Computed values

Calculations on Ge substituting for Ti in cubic STO with HSE06 (remark: this charge state isn't settled) yield a distance from the Ge atom to its nearest neighbour, O (charge +2) of 1.78 Å, a displacement of the Ge atom from the lattice site (charge +2) of 0.26 Å, a distance from the Ge atom to its nearest neighbour, O (charge 0) of 1.92 Å and a displacement of the Ge atom from the lattice site (charge 0) of 0.00 Å.
Calculations on Ge substituting for Zr in ordered Hf0.5Zr0.5O2 (space group Cmmm, No. 65) with r²SCAN yield a distance from the Ge atom to its nearest neighbour, O (charge +1) of 1.89 Å, a displacement of the Ge atom from the lattice site (charge +1) of 0.12 Å, a distance from the Ge atom to its nearest neighbour, O (charge 0) of 1.95 Å and a displacement of the Ge atom from the lattice site (charge 0) of 0.00 Å.
Calculations on Ge on Hf's site in HfSiO4 (space group I41/amd) with r²SCAN yield a distance from the Ge atom to its nearest neighbour, O (charge +1) of 1.91 Å, a displacement of the Ge atom from the lattice site (charge +1) of 0.37 Å, a distance from the Ge atom to its nearest neighbour, O (charge 0) of 1.95 Å, a displacement of the Ge atom from the lattice site (charge 0) of 0.25 Å, a distance from the Ge atom to its nearest neighbour, O (charge -2) of 2.21 Å and a displacement of the Ge atom from the lattice site (charge -2) of 0.01 Å.
Calculations on Ge substituting for Y in Y3Al5O12 garnet with r²SCAN yield a distance from the Ge atom to its nearest neighbour, O (charge +1) of 1.96 Å and a displacement of the Ge atom from the lattice site (charge +1) of 0.56 Å.
With DD-RSH-CAM, we obtain for Ge substituting for Zr in t-zirconium dioxide (remark: this charge state isn't settled) a distance from the Ge atom to its nearest neighbour, O (charge -2) of 2.24 Å and a displacement of the Ge atom from the lattice site (charge -2) of 0.01 Å.
Calculations on Ge substituting for Ga in corundum-type gallium(III) oxide with HSE06 yield a distance from the Ge atom to its nearest neighbour, O (charge +1) of 1.86 Å and a displacement of the Ge atom from the lattice site (charge +1) of 0.07 Å.
With HSE06, we obtain for Ge substituting for Zr in Pb2ZrTiO6 (PZT 50/50) (space group R3m, No. 160) (remark: this charge state isn't settled) a distance from the Ge atom to its nearest neighbour, O (charge +4) of 1.82 Å, a displacement of the Ge atom from the lattice site (charge +4) of 0.18 Å, a distance from the Ge atom to its nearest neighbour, O (charge +2) of 1.73 Å, a displacement of the Ge atom from the lattice site (charge +2) of 0.58 Å, a distance from the Ge atom to its nearest neighbour, O (charge 0) of 1.84 Å and a displacement of the Ge atom from the lattice site (charge 0) of 0.19 Å.